## Co_Mo-V_Se defect pair in a free-standing 2H-MoSe2 monolayer
HSE results
remark: a hybrid suits the metal reservoir poorly; not checked against measurements
formation energy when neutral (from hcp Co, bcc Mo and solid Se): 4.91 eV

## H3O⁺-mediated Si–N hydrolysis in the SiN_x cluster model SiF3-NHSi(NH2)3 in aqueous acid, 3 additional explicit water molecules, 1 M etchant, associative mechanism
ωB97M-V/SMD//B3LYP-D4 results
remark: this method missed its lab check
fourth transition-state free energy with respect to infinitely separated reactants (silicon–nitrogen bond cleavage, 25 °C): -24.2 kJ/mol
Gibbs free energy of the product complex relative to the separated reactants at 25 °C: -64.4 kJ/mol

## Si-substituted Zn2SnO4 (P4122) (3.12% Zn-site substitution, [Si] = 7.7×10²⁰ cm⁻³), charge-neutral periodic doping, site bonded to 4 oxygen atoms, cell fixed to the undoped r2SCAN lattice, dopant site symmetry 2, no spin-orbit interaction
TASK on r2SCAN geometries results
remark: not checked against measurements; another form is close in energy, and other methods may prefer it
electron–dopant scattering potential (rms matrix element × cell volume) for states 0.63 Å⁻¹ apart and 1.11 eV from the band edge: 100 eV Å³

## pristine (0001) facet of β-phase Si3N4, C atom (bonded to 2 F and C) of intact adsorbed hexafluorobutadiene, at a coverage of 0.67/nm²
PBEsol ΔSCF on r2SCAN+rVV10 geometries results
remark: its lab check passed, but had no case like this; the surface is metastable, as it has a lower form; at best metastable, as a reacted form is lower; less sure, as electrons probably drifted into a level that the hole pulls down
EB(C 1s) (adsorbate-free surface E_vac = 0, calibrated to one experimental line): 296.24 eV

## a shorted capacitor of wurtzite Al0.67Sc0.33N (0001) between Mo(110) electrodes, 8 cation planes thick, ordered alloy with zigzag chains of the rarer cation, bcc Mo strained to fit the film, single domain, with Mg in place of all the outermost cations at its top interface, polarized toward the top interface
PBEsol on r2SCAN+rVV10 geometries results
remark: not checked against measurements; an interface reacted
out-of-plane electric field Ez inside the film (negative if antiparallel to P): 1.1 MV/cm

## wz-AlN:Mg,Hf with 16.7% Mg and 16.7% Hf as percentages of all cation sites, (0001) layer under equibiaxial strain of -2%, one Al32Mg8Hf8N48 special quasi-random cell, domain-wall-free polarity inversion through the h-BN-like layered structure
r2SCAN+rVV10 results
anion switching displacement relative to the cations (mean): 1.218 Å
effective anion charge averaged over the switching path: -2.94 e

## the aqueous cleavage of the Ge-Ge bond of GeH2(GeH3)-GeH3 (a cluster model of germanium) by HF, 6 further explicit waters, etchant at 1 mol/L, an alternative to the lowest path found, direct path with no adduct
ωB97M-V/C-PCM//B3LYP-D4 results
remark: this method missed its lab check; rough, as a constrained structure stands in for a saddle; ωB97M-V's barriers for Ge and SiGe are far above those from measured etch rates
Gibbs free energy barrier at 25 °C (largest rise from the reactants or any preceding minimum): 178.8 kJ/mol

## isolated slab with 6 metal-atom layers built from bulk P21/c ZrO2 in the (111) orientation, bare slab, 2 Y_Zr + 1 V_O per 49 Å² cell, Y in the 2nd cation layer
PBEsol on r2SCAN+rVV10 geometries results
remark: not checked against measurements
solution energy relative to bixbyite Y2O3 and monoclinic ZrO2: 0.098 eV per Y
doping-induced change in the vacuum level difference (dopant-side surface minus opposite surface): -0.67 eV

## GaAlAs2 (space group P-4m2) in which Zn replaces 6.25% of the Ga atoms (6.8×10²⁰ cm⁻³), ordered alloy, neutral dopants in a periodic supercell, undoped r2SCAN lattice parameters, without SOC
TASK on r2SCAN geometries results
remark: not checked against measurements
EV(doped) − EV(undoped) with the host cores aligned: 0.092 eV
remaining spectral weight at the top of the valence band: 97 %
proportion of the VBM wavefunction residing on Zn: 2.4 %
energy shift of the bottom of the conduction band on doping, with the cores of the host atoms lined up: 0.075 eV
spectral weight retained by the conduction band edge: 91 %
CBM weight on Zn: 0.4 %

## amorphous In-Ga-O with In:Ga = 1:1, O atom (bonded to 2 In and 1 Ga; 3.28 Å from the defect) at an O vacancy holding one H (charge -1; as H on metal; the missing O was bonded to 3 In and 1 Ga; nearest metals In at 1.6 Å, Ga at 1.7 Å, In at 2.4 Å, In at 2.4 Å and Ga at 3.6 Å)
LAK on r2SCAN geometries results
remark: such values missed their lab check; a learned potential made the glass; metals trap two of the electrons, and in HSE06 such forms are almost never as stable as charge +1
¹⁷O NMR quadrupolar coupling parameter C_Q: 3.81 MHz

## hydrogen interstitial defect in a-Sn-Zn-O, Sn/Zn = 1/1, model 2 (155 atoms/cell)
r²SCAN results
remark: a learned potential made the glass; not checked against measurements; the RPA puts such levels lower in energy
depth of the thermodynamic transition level ε(+1/-1) below the CBM, using the most stable site for each charge: -0.76 eV

## chromium at the coincidence-lattice interface of copper (111) with the titanium-terminated (111) face of TiN, interfacial solute density of one atom per 0.66 nm², 4:3 surface cells in coincidence at 30°, TiN side strained by -2.4% and -2.4%
r²SCAN results
remark: this method missed its lab check; an idealized interface, with no sites tried inside the TiN; the conductor would break within itself first
ΔW_sep per solute atom (Rice-Wang), solute on the Cu fracture surface, negative for embrittlement: 0.00 eV
solute-induced change in work of separation, with the solute on the Cu side after fracture: 0.00 J m-2

## ZnSe (zinc(II) selenide) in F-43m, tensile loading in the [110] direction, uniaxial stress state
GGA-PBEsol results
remark: the same calculation in r2SCAN missed its lab check
ideal strength in tension (first peak of the true stress vs. strain curve): 9.58 GPa

## SiO2 on Si0.5Ge0.5(001) coherently strained to Si, Si dangling bond (backed by two Si and one Ge, a centre of the Pb family) near the interface, 0.9 Å into the Si0.5Ge0.5 from interface 1, total charge 0, reaction: Si-H + HF → Si-F + H2
HSE results
remark: one path at one site in one model; not checked against measurements
E(initial) w.r.t. isolated passivated site (q = 0) + gas-phase HF: -0.16 eV
TS energy vs. isolated neutral passivated site + HF(g): 1.44 eV
ΔE of reaction, isolated reactants to isolated products: -0.78 eV

## ZrN (zirconium mononitride) in Fm-3m, isolated 0.23 nm thick (100) slab, 1 monolayer, 300 K, transport along [001]
RPBE on rescaled r2SCAN geometries results
remark: not checked against measurements; functionals differ widely on its moments
width-normalized ballistic conductance at ΔEF = -0.2 eV: 2.67 G₀/nm
width-normalized ballistic conductance at ΔEF = -0.1 eV: 3.15 G₀/nm
width-normalized ballistic conductance at ΔEF = +0.1 eV: 3.60 G₀/nm
width-normalized ballistic conductance at ΔEF = +0.2 eV: 4.09 G₀/nm

## hydroxyl-terminated monoclinic HfO2(-111) with 2.3 terminal and 2.3 bridged OH per nm², band of the Hf-O stretch of O bonded to two Hf (mixed with the antisymmetric Hf-O stretch of O bonded to four Hf; one mode per cell) at the reacting site after the step O-H* + Hf(OMe)4 → O-Hf(OMe)3* + MeOH, A_cell = 1.3 nm²
r2SCAN+rVV10 results
remark: the product may have lower forms
average interatomic distance in the bonds that stretch: 2.052 Å
Cartesian interatomic force constant along the bond: 8.8 eV/Å²
contrib. of named motion to band: 58 %